DFT results

PBE0 predicts that xenotime-type gadolinium arsenate (shear strain of +2.25% between the [110] and [001] directions) has a lowest optical phonon at the zone centre (negative if imaginary) of 99.31 cm⁻¹. r²SCAN gives GaAlO₃ [R32] a lowest optical phonon at the zone centre (negative if imaginary) of 198.2 cm⁻¹, a mean lattice thermal conductivity at 300 K of 14.70 W/(m K), a lattice thermal conductivity across the c axis at 300 K of 14.10 W/(m K), a lattice thermal conductivity along the c axis at 300 K of 15.90 W/(m K) and a mean lattice thermal conductivity at 300 K with a single isotope of each element of 14.80 W/(m K). r²SCAN gives CrFe₂ScN [P4/mmm] a volume of 12 Å³ per atom. HSE gives HfAlC2 [P4/mmm] (+2.4% uniaxial strain along [001]) (remark: without LO-TO splitting) a highest zone-center phonon of 608 cm⁻¹. GGA-PBEsol gives Zr₂AuZn [Cmmm] a volume of 18 Å³ per atom. LDA predicts that SrAg2Al [R-3m] has a formation energy of -0.3 eV per atom. BLYP predicts that Sc2HfIr2 [P-3m1] has a formation energy of -1.0 eV per atom. r²SCAN gives MgCuP [P4/nmm] an electron effective mass of 0.47 electron masses. optPBE-vdW gives La₂RhPtGa₆ [Amm2] (remark: doubtful: it includes the strain energy of another functional's geometry) a formation energy of -0.7 eV per atom. r²SCAN predicts that MgCdZn2Te3S [Cm] has a hole mass (harmonic mean over directions) of 0.285 m_e, a highest zone-centre vibration of the computed cell of 303.1 cm⁻¹ and an energy of mixing from MgCdZn2S4 and MgCdZn2Te4 in the Cm structure of 44.70 meV/atom. GGA-PBEsol gives IrPt₃ [Pmmm] a formation energy of 0.1 eV per atom. r²SCAN predicts that CaPdH₂ [R-3m] has a theoretical smallest direct gap of 0.658 eV.